a single Pd adatom at a close-packed step of Al(100) / transition-state theory on r²SCAN+rVV10 (remark: this method missed its lab check on barriers) / Γ_hop per path for step descent at 25 °C 1.8e-11 s⁻¹ / Γ_hop per path for step descent at 100 °C 8.6e-07 s⁻¹ / Γ_hop per path for step descent at 250 °C 0.18 s⁻¹ / Γ_hop per path for step descent at 400 °C 160 s⁻¹
stepped Pd(100) surface with a single Co adatom at a close-packed step / transition-state theory on PBEsol (remark: the same calculation in r2SCAN+rVV10 missed its lab check on barriers) / Γ_hop per path for step descent at 25 °C 2e-09 s⁻¹ / Γ_hop per path for step descent at 100 °C 3.8e-05 s⁻¹ / Γ_hop per path for step descent at 250 °C 2.9 s⁻¹ / Γ_hop per path for step descent at 400 °C 1500 s⁻¹
single Mn adatom at a type-A step edge (square microfacet) of Re(0001) / transition-state theory on r²SCAN+rVV10 (remark: this method missed its lab check on barriers; functionals disagree on its spin) / Γ_hop per path for step descent at 25 °C 270000 s⁻¹ / Γ_hop per path for step descent at 100 °C 5.9e+06 s⁻¹ / Γ_hop per path for step descent at 250 °C 2e+08 s⁻¹ / Γ_hop per path for step descent at 400 °C 1.4e+09 s⁻¹
single Ir adatom at a B-type step on Ir(111) with 50% Co in the edge row, at every other site / transition-state theory on r²SCAN+rVV10 with PBEsol's prefactor (remark: this method missed its lab check on barriers; the adatom is metastable, as it's lower once it enters or rearranges the surface; the added element's arrangement is assumed) / Γ_hop per path for step descent at 25 °C 0.23 s⁻¹ / Γ_hop per path for step descent at 100 °C 91 s⁻¹ / Γ_hop per path for step descent at 250 °C 82000 s⁻¹ / Γ_hop per path for step descent at 400 °C 3.6e+06 s⁻¹